chlorine-passivated (2×1) reconstruction of the silicon (001) surface, outside the reaction site, reaction Cl* + H* → HCl(g) (recombinative desorption) at the two atoms of one dimer (Ge-Cl and Ge-H), 2.36 nm² cell by ωB97M-V//r2SCAN+rVV10 with a CCSD(T) cluster correction (remark: not checked against measurements) → reaction energy (to the separated products) 2.09 eV, reaction energy (to the adsorbed products, before desorption) 1.64 eV, desorption energy of the gaseous product 0.44 eV
two-atom system of uncharged Ta and Au in free space, lowest electronic state found, relative to the separate atoms by scalar-relativistic Hartree-Fock (remark: not checked against measurements) → interaction energy (1 Å apart) 306.8 eV
polar orthorhombic (Pca21) HfO2 with Ce on 12.5% of the cation sites, with the dopants filling adjacent cation planes in turn, normal to the polar phase's c axis, stress-free, Hf28Ce4O64 cell, single domain, axis 1 the long one and 3 along the polarization as counted from fluorite by DFT (LDA) (remark: not checked against measurements) → elastic constant C44 90 GPa, elastic constant C55 86 GPa, elastic constant C66 127 GPa
gas-phase reaction MoCl5 + Si(NH2)4 → Mo(NHSi(NH2)3)Cl4 + HCl, second reactant: a molecular model of an amino group; surface modeled: silicon nitride by PW6B95-D3(BJ)//ωB97X-D3(BJ) (ωB97X-V for some structures) (remark: not checked against measurements; another of the model's groups binds in the highest saddle, which may lie too low) → activation enthalpy at 298 K (from separated reactants, doublet path) -19.1 kJ/mol
β-Si3N4(0001) (NH2: 6.0 nm⁻², NH: 6.0 nm⁻²), band of the scissor of NH2 bonded to Si (6 modes per cell) at the reacting site before the step N-MoF5* + NH3 → N-MoF4(NH2)* + HF (earlier: MoF6 binds at N-H and loses F as HF; one surface proton had also moved), 1.5 nm² cell by rev-vdW-DF2 (remark: such values missed their lab check in r2SCAN+rVV10) → harmonic wavenumber (intensity-weighted mean) 1501 cm-1
F_i defect in amorphous In-Ga-Zn oxide, cation ratio In:Ga:Zn = 2:1:2, at a site where it rests at charge -1 as a fluoride ion, with F bonded to Zn at 2.06 Å, In at 2.10 Å, Zn at 2.14 Å, Fermi level at the conduction band minimum, against ½F2 by HISS (remark: a learned potential made the glass; not checked against measurements; one site in one model; includes a lasting rearrangement of the glass) → formation energy (charge -1) -3.65 eV
CoSi2 [Fm-3m, No. 225], isolated 0.61 nm thick (111) slab, 6 atomic layers, both faces Si-terminated and cut 0.77 Å above the next Co layer, with 8.2 O atoms/nm² adsorbed in an ordered layer on the top face, 300 K, current along [10-1] by PBEsol on rescaled r2SCAN geometries (remark: not checked against measurements) → ballistic conductance per width (Fermi level shifted by -0.2 eV) 4.55 G₀/nm, ballistic conductance per width (Fermi level shifted by -0.1 eV) 6.12 G₀/nm, ballistic conductance per width (Fermi level shifted by +0.1 eV) 5.32 G₀/nm, ballistic conductance per width (Fermi level shifted by +0.2 eV) 4.71 G₀/nm
clean Ru(0001), band of the bend of CH bonded to two C and Ru (mixed with the C-C stretch of CH bonded to two C and Ru; the highest in wavenumber of 7 such; one mode per cell) at the reacting site after the step aniline → NHPh* + H* (aniline dissociates at a bond to H), 1.0 nm² cell by r2SCAN+rVV10 (remark: not checked against measurements; the product may have lower forms) → infrared intensity (per cell, field normal to the surface) 0.6 km/mol
monoclinic HfO2 [P21/c], interstitial H next to interstitial H, net spin 0 μB at charge 0 and 1 μB at charge -1 by DD-r2SCAN (remark: one charge is never the lowest (negative U); one vibration describes it poorly; the host also self-traps holes; such values missed their lab check) → emission width at 0 K (hole capture at charge -1) 0.70 eV
amorphous In-Ga-Zn oxide (In:Ga:Zn = 5:1:6), In atom (bonded to 6 O; to 5 O without the defect; 2.59 Å from the defect) at an O vacancy (charge +2; the missing O was bonded to 2 In and 2 Zn; nearest metals Zn at 2.3 Å, In at 2.4 Å, Zn at 2.5 Å, In at 2.6 Å and Zn at 3.0 Å) by DFT-r2SCAN (remark: such values missed their lab check, which had only other elements; a learned potential made the glass; the sign means little, as η is near 1) → quadrupole coupling C_Q of ¹¹⁵In 250 MHz, field-gradient asymmetry η 0.94
clean Si(100)-p(2×2) with buckled dimers, C atom (bonded to 2 H, N and C) of intact adsorbed HNEtMe, coverage 0.85 per nm² by PBEsol ΔSCF on r2SCAN+rVV10 geometries (remark: not checked against measurements) → core-level C 1s binding-energy shift (relative to C bonded to 2 H, N and C in gaseous HNEtMe) 0.02 eV
clean Cu(111), reaction RuO4 → RuO3* + O* at a full inhibitor layer of trichloro(propyl)silane (bound by Si(nPr)Cl3 → SiC3H7Cl2* + Cl*; 2.0 per nm²), less one molecule per cell,, 1.48 nm² cell by optB88-vdW//r2SCAN+rVV10 (remark: not checked against measurements; its electronic state is in doubt; the inhibitors move aside, over an unknown barrier) → transition-state energy (relative to the separated reactants) -2.02 eV, activation barrier (from the adsorbed state) 0.72 eV, shift of the transition-state energy by the inhibitor (inhibited less uninhibited surface, each at its best site) -0.12 eV
clean Mo(110), surface Mo atom (bonded to 10 Mo, and to Cl of the adsorbate; level with the adsorbate-free surface's top heavy atom; one of 7 alike) beside reacted SiCl4 (split into ClSi (on Mo) and 3 × Cl (on Mo)), coverage 0.89 per nm² by r2SCAN on r2SCAN+rVV10 geometries (remark: other products may be lower) → Bader charge of Mo (ground state) 0.13 e, Bader charge of Mo (with the core hole, counting its charge) -0.29 e, range of the initial-state Mo 3d5/2 shifts over the like atoms (highest less lowest) 0.11 eV
amorphous InGaZnO4 generated with a cooling rate of 3 K/ps, Ga atom (bonded to 4 O at 1.82 to 1.87 Å), defect-free, quenched sample 2 by HSE06 on r2SCAN geometries (remark: such values missed their lab check; a learned potential made the glass) → quadrupole coupling C_Q of ⁷¹Ga 12.9 MHz
the reaction AlH(CH3)2Cl* → Al(CH3)2Cl* + H* on Al/Ni-terminated NiAl(110) by harmonic transition-state theory on RPBE//rev-vdW-DF2 (remark: the saddle is mainly another motion than the bond's breaking) → log10 of the forward rate constant in s⁻¹ (200 °C) 11.4, log10 of the forward rate constant in s⁻¹ (300 °C) 11.6, log10 of the forward rate constant in s⁻¹ (400 °C) 11.7, log10 of the backward rate constant in s⁻¹ (300 °C, per site at unit coverages) 7.5
ionizing electron–SnH(SiH3) collision in the gas phase that yields the SnH cation, a neutral SiH3 fragment and 2 free electrons by PBE0-D3(BJ)//ωB97X-D3(BJ) (remark: not checked against measurements) → thermochemical threshold energy at 0 K 9.52 eV
gaseous SbH2(tBu), name: (tert-butyl)dihydridoantimony by r2SCAN-D4//ωB97X-D3(BJ) (remark: not checked against measurements; the ion is at best metastable) → adiabatic electron affinity -0.36 eV, anion vertical detachment energy 0.71 eV
an isolated pair of neutral Y and Hf atoms, lowest electronic state found, head-on collision, by centre-of-mass energy by scalar-relativistic r2SCAN (remark: not checked against measurements; lacks spin-orbit coupling, which matters here) → distance of closest approach (at 1 eV) 1.983 Å, distance of closest approach (at 3 eV) 1.872 Å, distance of closest approach (at 10 eV) 1.678 Å, distance of closest approach (at 30 eV) 1.450 Å, distance of closest approach (at 100 eV) 1.174 Å
clean W(110), reaction ZrCl4 → ZrCl3* + Cl* at a full inhibitor layer of butanethiol (bound by BuSH → C4H9* + S* + ½ H2; 2.7 per nm²), less one molecule per cell,, 1.48 nm² cell by r2SCAN+rVV10 (remark: not checked against measurements) → reaction energy (from the separated reactants to the adsorbed products) -2.43 eV
dissociative electron ionisation of an isolated MoCl(OH) molecule into Mo(OH)⁺, atomic chlorine and 2 outgoing electrons by CCSD(T)//ωB97X-D3(BJ) (remark: not checked against measurements) → thermochemical threshold energy at 0 K 11.81 eV
gas-phase dissociative ionization e⁻ + ZnMeEt → ZnMe + C2H5⁺ + 2 e⁻ by B2GP-PLYP-D3(BJ)//ωB97X-D3(BJ) (remark: not checked against measurements) → thermochemical threshold energy at 0 K 10.91 eV
amorphous indium-gallium oxide (3:1 In:Ga), In atom (bonded to 5 O; 3.60 Å from the defect) at an O vacancy holding two H (charge +2; as one H on metal and a hydroxyl; the missing O was bonded to 1 In and 2 Ga; nearest metals Ga at 1.7 Å, Ga at 2.2 Å, In at 2.4 Å, In at 3.2 Å and Ga at 3.4 Å) by HSE06 on r2SCAN geometries (remark: such values missed their lab check, which had only other elements; a learned potential made the glass; includes a lasting rearrangement of the glass) → quadrupole coupling C_Q of ¹¹⁵In -158 MHz
wurtzite AlN co-doped with Zn (8.33% of cation sites) and Hf (8.33% of cation sites), (0001) film at +1% biaxial strain, one quasi-random Al40Zn4Hf4N48 cell, single domain by DFT (LDA) (remark: the same calculation in r2SCAN+rVV10 missed its lab check) → piezoelectric constant d33,f of a clamped film (along its normal) 7.67 pm/V
clean Ge(001) 2×1, reaction SiH3CH3(g) → SiH2CH3* + H* (dissociative adsorption) at neighbouring atoms of two dimers in one row (bare Ge and bare Ge), 2.56 nm² cell by r2SCAN+rVV10 (remark: not checked against measurements) → adsorption energy before reaction (negative if bound) -0.48 eV, reaction energy (from the separated reactants to the product) -1.44 eV